monoclinic Fr2Rb2CuO2 (space group C2/m) was studied in r2SCAN+rVV10, where its interband part of Im ε(ω) at a photon energy of 3 eV equals 1.5 and its interband part of Im ε(ω) at a photon energy of 5 eV equals 1.4. orthorhombic V5GaC2 (space group Immm) was studied in r2SCAN, where its interband part of Im ε(ω) at a photon energy of 0.5 eV equals 75, its interband part of Im ε(ω) at a photon energy of 0.75 eV equals 58, its interband part of Im ε(ω) at a photon energy of 1 eV equals 40, its interband part of Im ε(ω) at a photon energy of 1.25 eV equals 33, its interband part of Im ε(ω) at a photon energy of 1.5 eV equals 27 and its interband part of Im ε(ω) at a photon energy of 2 eV equals 23.